Q: What does HISS give for an O vacancy near the interface of amorphous HfO2 on amorphous SiO2 (model 2) (5.3 Å into the amorphous SiO2 from interface 1, total charge 0, reaction: Si-Si + H2O → Si-OH + H-Si) (remark: one path at one site in one model; not checked against measurements)?
A: The initial-state energy relative to the isolated neutral site and gas-phase H2O is -0.13 eV, the energy of the transition state with respect to the neutral site plus free H2O is 1.01 eV and the ΔEFS vs. neutral site + H2O(g) is -2.00 eV.

Task: estimate the HSE result for a regular Si-O bond near the interface of SiO2 on 4H-SiC(11-20) (0.2 Å into the 4H-SiC from interface 1, total charge 0, reaction: Si-O + H2O → Si-OH + H-O) (remark: one path at one site in one model; may include a change elsewhere in the stack; not checked against measurements).
Answer: initial-state energy relative to the isolated neutral site and gas-phase H2O -0.06 eV and energy of the transition state with respect to the neutral site plus free H2O 3.32 eV